DFT results

vdW-DF-C09 run on MnFe2Co [No. 187], (11-20)-oriented surface, film 7.3 angstroms in thickness (remark: doubtful: it includes the strain energy of another functional's geometry) finished: surface energy σ = 3.76 J/m²
DFT-LDA run on Ti10PtSb5 [No. 97], point defect Ti_Sb[0] (next to 10 Ti), calculated in a cell of 32 atoms finished: N(E) within ~0.4 eV of E_F = 1.049 states/eV per atom
r2SCAN+rVV10 run on CsLiMnTe2 [I-4m2], neutral Mn interstitial, 45-atom cell (remark: not the ground state) finished: total magnetic moment per cell = 48 μB, highest spin moment of any atom = 4.545 μB
BEEF-vdW run on Y3ScPd8Cu4 [No. 71] (remark: doubtful: it includes the strain energy of another functional's geometry) finished: energy relative to the composition-weighted average of ScPd2Cu and YPd2Cu in their I4/mmm forms = 3.786 meV/atom
GGA-PBEsol run on TlCdBr3 [No. 62], (010)-oriented surface, film 8.2 angstroms in thickness (remark: doubtful: a label or description may not fit the structure that was computed) finished: VBM depth below vacuum = 6.58 eV
r²SCAN run on Sc5AsSe4 [Immm], neutral As-on-Se antisite (site 1 of 2), 30-atom cell finished: mean radial shift ⟨Δr⟩ of the defect's first neighbours (negative if inward) = -0.067 Å, maximum host-atom displacement Δr_max = 0.088 Å
r²SCAN run on B1 InN, point defect Cl_N, 1-in-16 replacement finished: unit cell dimension a = 4.754 Å, doped-site bond distance d_avg, averaged over the 6 nearest neighbours = 2.584 Å, relative change in volume per atom = 5.997 %
HSEsol run on MgYAl4 [No. 164], (10-10)-oriented surface, film 14.3 angstroms in thickness finished: workfunction = 3.49 eV
BEEF-vdW run on Nb6CoRh [No. 200] finished: N(E) within ~0.4 eV of E_F = 1.022 states/eV per atom, energy relative to the composition-weighted average of Nb3Rh and Nb3Co in their Pm-3n forms = 3.686 meV/atom
BEEF-vdW run on Y2PtAl6Ge4 [R-3m], Si substituting for Ge (7-fold site), 1 in 16 (remark: doubtful: it includes the strain energy of another functional's geometry) finished: substitutional energy = 0.13 eV
GGA-PBEsol run on NaCaCoH6 [No. 216] finished: computed electronic band gap = 1.84 eV
HSE run on La5Ir2Sb [No. 69], point defect Bi_Sb, 1-in-4 replacement finished: N(E) within ~0.4 eV of E_F = 0.727 states/eV per atom
HISS run on Y2ScGa9 [P4/mmm], neutral Ga vacancy (site 1 of 4), 24-atom cell finished: N(E) within ~0.4 eV of E_F = 0.311 states/eV per atom
GGA-PBEsol run on TiPt4Pd3Si8 [No. 6], point defect Ga_Pt (site 3 of 4), 1-in-8 replacement finished: N(E) within ~0.4 eV of E_F = 0.365 states/eV per atom
r2SCAN+rVV10 run on SrPt3Si2 [P63/mmc] (remark: doubtful) finished: N(E) within ~0.4 eV of E_F = 0.400 states/eV per atom
r²SCAN run on LaAuIn [No. 62], (001)-oriented surface, film 12.3 angstroms in thickness finished: workfunction = 3.01 eV